DFT results

As₂GaP₃Sb₄ (Cm) by GGA-PBEsol => D_calc 5.941 g cm⁻³, nearest-neighbor distance averaged over all atoms 2.612 angstrom, lattice parameter a 28.73 angstrom, b lattice parameter 3.893 angstrom, c-axis lattice parameter 4.009 angstrom, angle β between the conventional lattice vectors a and c 94.64 °
ordered Hf₀.₅Ti₀.₅SSe (Cm) by rVV10 => D_calc 5.466 g cm⁻³, nearest-neighbor distance averaged over all atoms 2.526 angstrom, lattice parameter a 13.49 angstrom, b lattice parameter 3.629 angstrom, c-axis lattice parameter 6.279 angstrom, angle β between the conventional lattice vectors a and c 117.6 °
Co₆NiPd (Pm), Pm atomic arrangement with 56% mixed pairs by r²SCAN => D_calc 9.549 g cm⁻³, nearest-neighbor distance averaged over all atoms 2.448 angstrom, lattice parameter a 5.062 angstrom, b lattice parameter 8.192 angstrom, c-axis lattice parameter 6.648 angstrom, angle β between the conventional lattice vectors a and c 101.0 °
Al₈NiTa₂Ti (Fmmm), Fmmm atomic arrangement with 100% mixed pairs by r²SCAN => D_calc 6.213 g cm⁻³, nearest-neighbor distance averaged over all atoms 2.694 angstrom, lattice parameter a 7.839 angstrom, b lattice parameter 7.849 angstrom, c-axis lattice parameter 23.78 angstrom
CdMg₃NaP₃ (Pmm2) by GGA-PBEsol => D_calc 2.796 g cm⁻³, nearest-neighbor distance averaged over all atoms 2.681 angstrom, lattice parameter a 4.270 angstrom, b lattice parameter 4.306 angstrom, c-axis lattice parameter 9.730 angstrom, avg. NN distance at the Na site (20 neighbors) 3.825 angstrom
CsSe3 (P-1) by GGA-PBEsol => D_calc 4.536 g cm⁻³, nearest-neighbor distance averaged over all atoms 2.675 angstrom, lattice parameter a 4.690 angstrom, b lattice parameter 9.776 angstrom, c-axis lattice parameter 11.87 angstrom, mean first-shell distance at the Se site 2.380 angstrom
Ca₂Rh₃Ti (R3̄m) by GGA-PBEsol => D_calc 6.749 g cm⁻³, nearest-neighbor distance averaged over all atoms 2.677 angstrom, lattice parameter a 5.622 angstrom, c-axis lattice parameter 11.78 angstrom, avg. NN distance at the Ti site (6 neighbors) 2.547 angstrom
ordered ZrSSe₀.₅Te₀.₅ (P2₁/m) by GGA-PBEsol => D_calc 4.862 g cm⁻³, nearest-neighbor distance averaged over all atoms 2.614 angstrom, lattice parameter a 6.497 angstrom, b lattice parameter 3.711 angstrom, c-axis lattice parameter 12.88 angstrom, angle β between the conventional lattice vectors a and c 94.78 °
Cr₂Hf₃In₃ (Immm), (001)-layered antiferromagnetic order by GGA-PBEsol => D_calc 10.96 g cm⁻³, nearest-neighbor distance averaged over all atoms 2.802 angstrom
Al₆Mg₂N (Fm3̄m) by GGA-PBEsol => D_calc 2.594 g cm⁻³, nearest-neighbor distance averaged over all atoms 2.292 angstrom, lattice parameter a 8.315 angstrom, mean first-shell distance at the Al site 2.106 angstrom
CaIO₆Tl (P312) by HSE => D_calc 6.106 g cm⁻³, nearest-neighbor distance averaged over all atoms 1.975 angstrom, lattice parameter a 5.455 angstrom, c-axis lattice parameter 4.932 angstrom, avg. NN distance at the Ca site (6 neighbors) 2.429 angstrom
rutile SnO2 (P42/mnm) by GGA-PBEsol => D_calc 6.844 g cm⁻³, nearest-neighbor distance averaged over all atoms 2.067 angstrom, lattice parameter a 4.771 angstrom, c-axis lattice parameter 3.213 angstrom, shortest interatomic distance involving Sn 2.067 angstrom; vs measured: density 6.99 g/cm³, a = 4.718, c = 3.161 Å (cassiterite)